* In4HgTe3 (I-42m), temperature: 300: r2SCAN+rVV10 four-phonon (4ph) share of scattering among the phonons responsible for heat transport at 300 K from the Peierls–Boltzmann equation in r2SCAN 39.7 %, Λ50 at 300 K (phonon BTE, r2SCAN) 2.9 nm
* Al3CuP2Se2 (P-4m2): HSE06 magnetization M 0.0 Bohr magnetons per atom
* hexagonal gallium telluride (P6_3/mmc): r2SCAN+D4 density ρ 5.34 g/cm³, E_hull (compound itself excluded from the hull) -85 meV per atom [experiment: GaTe (monoclinic, C2/m): density 5.44 g/cm³]
* ZnCo2S4 (Fd-3m), temperature: 300: Boltzmann equation in the hybrid HSE06 average κL at 300 K (HSE06, BTE) 30.76 W/(m K), HSE06 Boltzmann-transport lattice thermal conductivity κl along the poorest-conducting direction at 300 K 30.76 W/(m K), max/min LTC anisotropy at 300 K (DFT-HSE06 + BTE) 1.00, phonon ⟨Γ/ω⟩ at 300 K (HSE06, BTE) 0.46 %, HSE06 BTE fraction of phonon thermal conductivity arising from intermode tunneling at 300 K 1.09 %
* Fe8Pt (I4/mmm): r²SCAN ΔEf -0.1 eV per atom
* Mn2Sm (Cmcm): r²SCAN shear modulus 36 GPa, Young's modulus 88 GPa
* Co2V4N (Fd-3m): r²SCAN V/N 11 Å^3/atom
* AuI (gold(I) iodide) (P4_2/ncm): HSE06, with r2SCAN's spin-orbit correction calculated absorber energy bandgap (Eg) in the photodiode 1.99 eV
* NaSrHfSbO6 (F-43m), (210) surface: r²SCAN (remark: may be polar) surface energy σ 1.7 J m⁻²
* Ag2CuCoO4 (P2/m): r2SCAN+U bulk modulus B0 169 GPa
* CoTbSi3 (I4mm): r²SCAN phonon-limited resistivity at 300 K along the most conductive direction (r2SCAN) 20.08 micro-ohm cm
* GaNb5C2 (012) surface (Immm): r²SCAN surface energy σ 2.4 J m⁻²